Computed values

ωB97M-V/C-PCM//B3LYP-D4 predicts that the aqueous cleavage of the Si-N bond of Si(NHSiH3)(OH)2-NHSiH3 (a cluster model of silicon nitride) by water (helped by NH3) (3 further explicit waters, etchant at 1 mol/L, associative path) (remark: this method missed its lab check; in ωB97M-V/SMD it lies below a neighboring minimum, so is no barrier from that side) has a TS3 free energy vs. free reactants (Si-N bond rupture, 25 °C) of 37.6 kJ/mol. DFT (PBEsol) predicts that ZrO2 in the tetragonal P42/nmc phase with 6.25% germanium and 6.25% tin substitution on the cation sublattice (0 GPa, Zr28Ge2Sn2O64 quasirandom supercell, single configuration) (remark: the same calculation in r2SCAN+rVV10 missed its lab check) has an E − E_Pca2_1 of -17.6 meV per formula unit. rev-vdW-DF2 predicts that CH3CHCHC* → CH3CCHC* + H* on Ir(100) (remark: this method missed its lab check) has a reaction barrier measured from the adsorbed reactant of 0.60 eV. DD-PBE0 on HSE06 geometries gives a defect pair of O at the P position and H in an interstitial position in zinc-blende InP (charge +1, spin 1/2, about C3v symmetry, nucleus: H with 1 O at 0.99 Å, part of the defect and with the most spin) (remark: this charge is never the stable one) a ¹H Fermi contact coupling of -9.81 MHz, an axial component b of the ¹H hyperfine tensor (with A∥ = a + 2b) of 16.6 MHz and a net spin within the atom's Voronoi cell of 0.238 electrons. rev-vdW-DF2 predicts that CH2 adsorbed on Mo(110) precovered with 2.3 (EtCp) per nm² (1.75 nm² cell) has a shortest adsorbate-to-substrate C–Mo bond distance of 2.17 Å, a shortest adsorbate-to-substrate H–Mo bond distance of 1.97 Å and a longest C-H bond length in the adsorbate of 1.17 Å. r²SCAN+rVV10 predicts that non-polar orthorhombic (Pbcn) HfO2 with uncompensated vacancies on 3.12% of the O sites (clamped to the polar phase's (001) plane at -2% biaxial strain, in its own lowest orientation, Hf32O62 cell) (remark: not checked against measurements) has a film energy relative to the polar orthorhombic phase (Pca2_1) film of 56.2 meV per formula unit. DFT (r2SCAN) predicts that a Zn atom (bonded to 4 O at 1.94 to 2.05 Å) (the lower in coupling of 2 such) in amorphous oxide with a metal composition of In:Ga:Zn = 2:1:2 (sample 5, generated by quenching, no defect introduced) (remark: such values missed their lab check; a learned potential made the glass) has a QCC C_Q for Zn-67 of 13.5 MHz and an EFG tensor asymmetry of 0.63. hybrid DFT (HSE06) predicts that a defect pair of Ba at the Hf position and Sn at the Hf position in baddeleyite-type HfO2 (charge -1, spin 1/2, about C1 symmetry, nucleus: Ba with 8 O at 2.38 to 3.21 Å, part of the defect, 4.43 Å from the atom with the most spin) has a quadrupole coupling constant eQV_zz/h of ¹³⁷Ba of -118 MHz, an asymmetry parameter of the electric-field-gradient (EFG) tensor of 0.67, a net spin within the atom's Voronoi cell of 0.020 electrons, a local s-channel spin population (PAW-sphere projection) of 0.002 electrons, a p-orbital spin population in the atom's PAW sphere of 0.013 electrons and a d-projected spin magnetization within the atom's PAW sphere of 0.007 electrons. r²SCAN molecular dynamics predicts that the recoil ejection of AlF2 from the surface of rearranged form of amorphous Al2O3 with F (kick along the outward normal to the group AlF2 as a whole with ligands that it shared with its neighbours, which has 4 Al-O and 2 F-Al bonds to the surface and whose Al lies 2.99 Å below the highest atom, 1.11 nm² cell at 0 K, one trajectory after a recoil of 22.45 eV) (remark: a learned potential made the glass) has a restoring force on the AlF2 group at t = 6.69 fs of 6.16 eV/Å, a restoring force on the AlF2 group at t = 13.68 fs of 6.47 eV/Å, a restoring force on the AlF2 group at t = 20.86 fs of 5.09 eV/Å, a restoring force on the AlF2 group at t = 29.38 fs of 3.66 eV/Å, a restoring force on the AlF2 group at t = 37.49 fs of 3.02 eV/Å and a restoring force on the AlF2 group at t = 47.6 fs of 3.07 eV/Å. r²SCAN+rVV10//rev-vdW-DF2 gives CH3CH2CH on Si/Ti-terminated Ti5Si3(0001) (remark: the same calculation in rev-vdW-DF2 missed its lab check; run without spin, with rev-vdW-DF2's change with spin added; the program warned about an electronic state) an E_form using CH4 gas and H2 gas as references of 1.11 eV. r²SCAN on HSE06 geometries gives a defect pair of Al at the La position and Al at the La position in A-La2O3 (charge +1, spin 1/2, about C1 symmetry, nucleus: La with 7 O at 2.31 to 2.75 Å, 2.75 Å from the atom with the most spin) (remark: the isotropic part lacks core polarization) an isotropic hyperfine constant a_iso of ¹³⁹La of -7.78 MHz and an anisotropic ¹³⁹La hyperfine coupling constant b (A∥ = a + 2b) of 21.4 MHz. hybrid DFT (HSE06) predicts that a Ga vacancy near the interface of Al2O3 on the Ga-terminated surface of GaAs(001) (IF 1, upper cation-terminated (001) GaAs face against Al2O3, depth 0.8 Å in GaAs, NN: 2 As, 2 O) (remark: one site in one model) has a total spin magnetic moment (q = -2) of 1 μB, a shortest O-O distance across the vacancy in charge state -2 of 2.88 Å and a max. Hirshfeld spin per atom (As, q = -2) of 0.62 μB.